Computed values

crystal	case	method	remark	result
the aqueous oxidation of the Ge-Si bond of GeH(SiH3)2-SiH3 (a cluster model of SiGe) by H2O2 with HCl	3 further explicit waters, etchant at 1 mol/L, its parts already together, one-step oxidation	LC-ωPBE-D3(BJ)/SMD//B3LYP-D4	this method missed its lab check; the change with temperature is unreliable; ωB97M-V's barriers for Ge and SiGe are far above those from measured etch rates	log10 of the Eyring rate per bond in s⁻¹ (80 °C, 1 mol/L of preassociated etchant) -12.2
oxidation of the Si-Si linkage in SiF3-SiH2SiH3 (a molecular model of silicon) in aqueous media with H2O2 as the oxidant	3 further explicit waters, etchant at 1 mol/L, multistep oxidation	LC-ωPBE-D3(BJ)/SMD//B3LYP-D4	this method missed its lab check; the change with temperature is unreliable	log10 of the Eyring rate per bond in s⁻¹ (80 °C, 1 mol/L of etchant) 0.0
cleavage of the SiHF-Si back bond (the Si-Si bond) by aqueous HF and H3O⁺ on an edge of a ten-atom Si cluster capped with H, representing a Si(100) face	3 further explicit waters, etchant at 1 mol/L, its parts already together, associative path	ωB97M-V/C-PCM//B3LYP-D4	this method missed its lab check; the change with temperature is unreliable; B3LYP-D4 and ωB97M-V disagree, so the saddle may be misplaced	log10 of the Eyring rate per bond in s⁻¹ (80 °C, 1 mol/L of preassociated etchant) -6.7
Si-H bond of SiH2(NH2)-H, a model cluster for hydrogen-rich nitride or polysilazane, oxidized by aqueous HO2⁻	3 further explicit waters, etchant at 1 mol/L, multistep oxidation	r2SCAN-D4/SMD//B3LYP-D4	this method missed its lab check; the change with temperature is unreliable; probably overstates the barrier, as another protonated group would leave first	log10 of the Eyring rate per bond in s⁻¹ (80 °C, 1 mol/L of etchant) 5.1
aqueous cleavage of the Si-O bond of Si((CH2)3NH2)(OH)2-OSiH3 (a cluster model of a low-k film or a silane's monolayer) by acid hydrolysis with H3O⁺	3 further explicit waters, etchant at 1 mol/L, associative path	PBE0-D3(BJ)/SMD//B3LYP-D4	this method missed its lab check; the change with temperature is unreliable	log10 of the Eyring rate per bond in s⁻¹ (80 °C, 1 mol/L of etchant) -1.2; log10 of the Eyring rate per bond in s⁻¹ (160 °C, 1 mol/L of etchant) 1.2
SiF3-OB(OH)2 + H3O⁺ acid hydrolysis reaction in water (Si-O cleavage, borosilicate glass cluster model)	3 further explicit waters, etchant at 1 mol/L, associative path	r2SCAN-D4/SMD//B3LYP-D4	this method missed its lab check; the change with temperature is unreliable; probably too high, as the hydronium must stay beside the bond	log10 of the Eyring rate per bond in s⁻¹ (80 °C, 1 mol/L of etchant) 3.1; log10 of the Eyring rate per bond in s⁻¹ (160 °C, 1 mol/L of etchant) 2.9
aqueous oxidation of the Si(OH)F-Si back bond at an edge site of an H-capped Si10 cluster modelling silicon (100), by peracetic acid with HF	3 further explicit waters, etchant at 1 mol/L, its parts already together, multistep oxidation	r2SCAN-D4/SMD//B3LYP-D4	this method missed its lab check; the change with temperature is unreliable	log10 of the Eyring rate per bond in s⁻¹ (80 °C, 1 mol/L of preassociated etchant) 5.7
the aqueous cleavage of the Ge-O bond of Ge(SiH3)3-OH (a cluster model of SiGe) by H3PO4	3 further explicit waters, etchant at 1 mol/L, direct path with no adduct	PBE0-D3(BJ)/SMD//B3LYP-D4	this method missed its lab check; the change with temperature is unreliable	log10 of the Eyring rate per bond in s⁻¹ (80 °C, 1 mol/L of etchant) 3.8; log10 of the Eyring rate per bond in s⁻¹ (160 °C, 1 mol/L of etchant) 3.5
water-induced Si–C bond rupture in a low-κ organosilicate modeled as a Si(OH)3-CH3 cluster in aqueous solution	4 further explicit waters, in pure water, direct path with no adduct	LC-ωPBE-D3(BJ)/SMD//B3LYP-D4	this method missed its lab check; the change with temperature is unreliable	log10 of the Eyring rate per bond in s⁻¹ (80 °C, in pure water) -20.1; log10 of the Eyring rate per bond in s⁻¹ (160 °C, in pure water) -15.9
the aqueous cleavage of the Ge-H bond of Ge(GeH3)3-H (a cluster model of germanium) by F⁻ with NH4⁺	3 further explicit waters, etchant at 1 mol/L, its parts already together, direct path with no adduct	ωB97M-V/C-PCM//B3LYP-D4	this method missed its lab check; the change with temperature is unreliable; ωB97M-V's barriers for Ge and SiGe are far above those from measured etch rates	log10 of the Eyring rate per bond in s⁻¹ (80 °C, 1 mol/L of preassociated etchant) -12.0
Si-C bond rupture in the SiF3-CH2OH model cluster by acid hydrolysis with H3O⁺(aq), representing a pristine or plasma-processed low-k film	3 further explicit waters, etchant at 1 mol/L, associative path	r2SCAN-D4/SMD//B3LYP-D4	this method missed its lab check; the change with temperature is unreliable; probably too high, as the hydronium must stay beside the bond	log10 of the Eyring rate per bond in s⁻¹ (80 °C, 1 mol/L of etchant) -10.4; log10 of the Eyring rate per bond in s⁻¹ (160 °C, 1 mol/L of etchant) -8.2
HF-mediated Al–N bond scission in the AlN model cluster Al(OH)F(H2O)-NHAl(OH)2(H2O) in water	3 further explicit waters, etchant at 1 mol/L, a path on which the metal first binds the new group	PBE0-D3(BJ)/SMD//B3LYP-D4	this method missed its lab check; the change with temperature is unreliable; the metal has fewer neighbors than in many solids, so may react far more easily than its film; the metal may hold too few waters; ωB97M-V's barriers on metals are below measured ones; forms with a further bridge, which can be much lower, were left out	log10 of the Eyring rate per bond in s⁻¹ (80 °C, 1 mol/L of etchant) 4.8